crystal	symmetry	case	method	magnetic moment of Cl [μB]
cobalt (Co)	Fm-3m	atomic chlorine adsorbed on the (111) surface, Cl adsorbed in a threefold fcc hollow at the close-packed B step (triangular microfacet), coordinated to 2 edge and 1 terrace Co, one adsorbate every 7.3 Å along the step, unreconstructed stepped (332) with 11.3 Å wide terraces	GGA-PBEsol	0.1